[r2SCAN] SrLaCuN2 (P4/nmm): net spin moment = 0.00 μB/atom
[r2SCAN] K2NiF4-type Ba2RuO4 (I4/mmm): formation energy = -2.30 eV/atom
[r2SCAN] Ba3RuP3 (P-1): net spin moment = 0.00 μB/atom
[r2SCAN] orthorhombic manganese phosphide (Pnma): shear modulus = 115 GPa, E = 254 GPa